Computed values

Calculations on tetragonal Ir<sub>2</sub>LaGeP [P4/nmm] with r2SCAN yield a bare plasma frequency ω<sub>pl</sub> of 3.78 eV, an RMS Fermi velocity of 4.77 ×10⁵ m/s, a ρλ of 16.9 ×10⁻¹⁶ Ω m², a ħω_p,min of 2.60 eV, a maximum plasma energy ħω_p of 4.25 eV and an electrical resistivity times electron mean free path (ρ·λ) for transport along the best axis of 13.6 ×10⁻¹⁶ Ω m². With r²SCAN shifted to the HSE06 gap, we obtain for trigonal PbTlCsF<sub>6</sub> [P312] a photon energy at which the direct absorption coefficient reaches 1 μm⁻¹ of 4.68 eV, a theoretical absorption onset relative to the band gap of 0.02 eV, a photon energy at which the direct absorption coefficient reaches 10 μm⁻¹ of 4.69 eV, an absorption coefficient at 589 nm from direct transitions of 0.00 per μm and a theoretical maximum power conversion efficiency of a 0.5 μm thick solar cell from direct absorption of 0.0 %. With r2SCAN, we obtain for orthorhombic calcium monosilicide (CaSi) [Cmcm] a 3p orbital population per Si atom (occupied states) of 3.6 and a silicon 3p band centre (filled states only, Fermi level at zero) of -2.68 eV. With r2SCAN, we obtain for triclinic K<sub>3</sub>TiO<sub>3</sub>NH<sub>2</sub> [P-1] a mean atoms-in-molecules (AIM) charge on K of 0.84 e, a mean atoms-in-molecules (AIM) charge on Ti of 2.13 e, a mean atoms-in-molecules (AIM) charge on O of -1.31 e, a mean atoms-in-molecules (AIM) charge on N of -1.42 e and a mean atoms-in-molecules (AIM) charge on H of 0.36 e. Calculations on monoclinic molybdenum ditelluride with HSE06 yield a theoretical energy gap including spin-orbit interaction of 0.00 eV. Experiment gives MoTe2 (1T', P21/m) an optical gap of 0.06 eV (monolayer, mechanically exfoliated, approximate, FTIR absorption). Calculations on ZrFe6Ga6 [Immm] with r2SCAN yield a N_4d(E<sub>F</sub>) of Zr in states/(eV·Zr atom) of 0.61, a N_3d(E<sub>F</sub>) of Fe in states/(eV·Fe atom) of 0.43, a N_4s(E<sub>F</sub>) of Ga in states/(eV·Ga atom) of 0.030 and a N_4p(E<sub>F</sub>) of Ga in states/(eV·Ga atom) of 0.20. With r2SCAN, we obtain for CaPt2Zn3 [P6/mmm] a maximum ρλ over the transport axes of 22.6 ×10⁻¹⁶ Ω m². Calculations on tetragonal Al<sub>5</sub>ZnTi<sub>4</sub> [P4/m] with r2SCAN yield a formation energy of -0.4 eV atom⁻¹. Calculations on triclinic Li<sub>3</sub>GaB<sub>2</sub>O<sub>6</sub> [P-1] with r2SCAN yield a stiffness matrix element C<sub>11</sub> of 197 GPa, a stiffness matrix element C<sub>12</sub> of 53.1 GPa, a stiffness matrix element C<sub>13</sub> of 66.0 GPa, a stiffness matrix element C<sub>22</sub> of 84.9 GPa, a stiffness matrix element C<sub>23</sub> of 63.9 GPa and a stiffness matrix element C<sub>33</sub> of 150 GPa. Calculations on monoclinic NbTaTi<sub>3</sub> [C2/m] with r2SCAN yield a stiffness matrix element C<sub>46</sub> of -13.7 GPa. Calculations on Fr2PuBr6 [P-3m1] with r²SCAN+rVV10 yield a NN Pu–Br separation of 2.75 Å and a NN Fr–Br separation of 3.88 Å. With r2SCAN, we obtain for CaBiO3 [R-3] an average Bader volume per Ca atom of 12.4 Å3, an average Bader volume per Bi atom of 16.4 Å3 and an average Bader volume per O atom of 15.5 Å3. Calculations on tetragonal SnCuAs<sub>2</sub> [I-42d] with r2SCAN yield an incompressibility of 68 GPa. With r2SCAN, we obtain for tetragonal RuCo<sub>4</sub>Mn<sub>5</sub> [P4/mmm] a log-log slope of magnetic moment versus volume of 0.50 and a bulk modulus B of 200 GPa. Calculations on Ba3Zn2Sb4 [C2/m] with r²SCAN+rVV10 yield a DOS at the Fermi level of 0.10 per eV per atom. With r2SCAN, we obtain for tetragonal RhFeZrSi<sub>2</sub> [I-4m2] a maximum ρλ over the transport axes of 20.2 ×10⁻¹⁶ Ω m².